formula, symmetry, case, theory, remark, result
ZnIn3PTe2Se2, P1, -, PET-MAD-S 1.6 (machine-learned potential), -, shear modulus (Hill average) 19.83 GPa; Young's modulus (Hill average) 49.66 GPa; highest zone-centre vibration of the computed cell 319.7 cm⁻¹; energy of mixing from ZnIn3PTe4 and ZnIn3PSe4 in the P1 structure 6.141 meV/atom; Poisson's ratio (Hill average) 0.252; longitudinal speed of sound in a polycrystal 3.355 km/s
W6MoSn, Pm-3, -, hybrid DFT (HSE06), -, Poisson's ratio (Hill average) 0.323; longitudinal speed of sound in a polycrystal 5.143 km/s; transverse speed of sound in a polycrystal 2.627 km/s; elastic Debye temperature 345.4 K
K2AlInTe4, I-42m, -, r2SCAN+D3(BJ)-ATM, -, hole mass (harmonic mean over directions) 0.640 m_e
TiF, R-3m, at 3 GPa, r2SCAN+D3(BJ)-ATM, -, volume 12 Å³ per atom
AlBNP, P3m1, +1.5% isotropic strain within the (0001) plane, PET-OMAD-S (machine-learned potential), -, "energy relative to the unstrained cell 6.166 meV/atom; mean in-plane stress, positive in tension 5.591 GPa"
Pt2InZn, Pmmm, -, hybrid DFT (HSE06), -, lowest optical phonon at the zone centre (negative if imaginary) 70.38 cm⁻¹
Hf2Co, I4/mcm, -, MACE-MPA-0 (machine-learned potential), -, bulk modulus 130 GPa
FrYO2, P63/mmc, -, PET-MAD-S 1.6 (machine-learned potential), without LO-TO splitting, top optical phonon 490 cm⁻¹
SiSn, P63mc, "-1.5% biaxial strain in the (0001) plane, other dimensions held", DFT (LDA), -, "energy relative to the unstrained cell 6.514 meV/atom; mean in-plane stress, positive in tension -2.769 GPa"
Li2MgZnAs2, P-4m2, -, WC, doubtful: it includes the strain energy of another functional's geometry, energy of mixing from LiMgAs and LiZnAs in the F-43m structure 17.28 meV/atom
Ba2PtAu, Amm2, pressure: 1.5 GPa, DFT (r2SCAN), doubtful: two programs disagree under PBEsol, lattice constant b 4.382 Å; longest distance from Pt to its first shell of neighbours 3.369 Å
HfMoS4, C2/c, -, r2SCAN+rVV10, -, mean distance from the Mo site to its 6 nearest neighbours 2.463 Å